Simulation summary

Within r2SCAN+rVV10, an N atom (bonded to O and Co) of intact adsorbed Co(CO)3(NO) on clean Rh(111) (surface coverage 1.01 nm⁻²) (remark: at best metastable, as a reacted form is lower) is found to have a bond length N-O of 1.14 Å, a bond length N-Co of 1.62 Å and a height above the adsorbate-free surface's top heavy atom of 3.8 Å.
Within HSE06 at r2SCAN's lattice, an aluminum-on-hafnium substitution complexed with a nitrogen-on-oxygen substitution in ferroelectric orthorhombic HfO₂ (defect charge +1, O site with CN = 3, C1 point symmetry) is found to have a bond length N-O (at the defect) of 1.401 Å and a mean distance from Al to 2 O neighbours (for the defect's Al) of 1.830 Å.